Computed values

* C3H3BrN2O3 [P21/m]: rVV10 computed band gap 2.87 eV
* SnSrS3 [Pm-3m]: HSE computed band gap 0.00 eV
* Mg2OS [I-42d]: HSE computed band gap 3.74 eV
* PtPb4Se2Te3 [I4mm]: r2SCAN+rVV10 computed band gap 0.00 eV
* AlSiO3 [P-31m], +1% uniaxial strain along [1-100]: GGA-PBEsol computed band gap 5.12 eV
* NiCo2Fe5 [I4/mmm], (001) in-plane biaxial strain of -1%: BEEF-vdW computed band gap 0.00 eV
* Hf4BP3 [Pm-3m], at p = 3 GPa: HSE computed band gap 0.00 eV
* CoIrZrHf [F-43m]: r2SCAN+rVV10 (remark: not the ground state) computed band gap 0.00 eV